Simulation summary

B2GP-PLYP-D3(BJ)//ωB97X-D3(BJ) predicts that the gas-phase dissociative ionization e⁻ + SiH2(OMe)2 → SiH(OMe)2 + H⁺ + 2 e⁻ (remark: not checked against measurements) has a thermochemical onset at 0 K of 17.52 eV.
scalar-relativistic MP2 predicts that the isolated neutral Ca–Tc diatomic system (zero of energy at infinitely separated atoms, lowest electronic state obtained) (remark: not checked against measurements) has a V(r = 0.3 Å) of 6027.3 eV, a V(r = 0.35 Å) of 4126.5 eV, a V(r = 0.4 Å) of 2857.8 eV, a V(r = 0.45 Å) of 2049.8 eV, a V(r = 0.5 Å) of 1511.6 eV and a V(r = 0.6 Å) of 870.3 eV.
r²SCAN+rVV10 predicts that layered hexagonal (held flat) GaN with Zr on 12.5% of the cation sites and compensating vacancies on 4.17% of the cation sites (stress-free, one quasi-random Ga40Zr6N48 cell) has a volume per cation of 22.96 Å^3 and a ratio of the c to the a lattice parameter of 1.403.
optB88-vdW//PBE0-D3(BJ) predicts that the gas-phase reaction Ti(N(CH3)2)4 → TiH(N(CH3)2)3 + CH3NCH2 (remark: the same calculation in ωB97M-V missed its lab check on main-group barriers; the saddle lies below the separated products) has an activation enthalpy at 298 K (one step) of 184.6 kJ mol⁻¹.
HSE06 gives an adatom of Si on free-standing monolayer h-BN (remark: such sites, shapes and spins missed their lab check) a M_tot (spin only, q = 0) of 2 μB, a nearest-neighbour Si–N distance in charge state 0 of 2.18 Å, a Bader charge of Si for the defect in charge state 0 of 0.11 e, a M_tot (spin only, q = -1) of 1 μB, a nearest-neighbour Si–B distance in charge state -1 of 2.09 Å and a Bader charge of Si for the defect in charge state -1 of 0.08 e.
PBEsol on r²SCAN geometries gives vacancy-mediated migration of Pt in RuAl (ruthenium aluminide) [Pm-3m] (on the Al sublattice, in a pair with one Al vacancy) (remark: not checked against measurements; a lower, disordered structure isn't counted; a structure wasn't relaxed in its final electronic state; the vacancy wasn't relaxed in its final electronic state) a solute–vacancy binding energy (positive = attractive) of 0.62 eV.
RPBE//rev-vdW-DF2 gives the reaction TiNI* + H* → TiN* + HI* on N/Ti-terminated TiN(100) (remark: this method puts whole depositions too far uphill) a reaction energy for separately adsorbed reactants and products of 2.28 eV.
ωB97X-D3(BJ) predicts that gaseous Si(NSi2H6)⁻ (triplet, anion of: (disilylamido)silicon) has a Hirshfeld (stockholder) charge of the central Si of -0.42 e, a Hirshfeld charge on the disilylamido ligand of -0.58 e, a Hirshfeld spin population on the central Si atom of 1.63 and a Hirshfeld spin population on the disilylamido ligand of 0.37.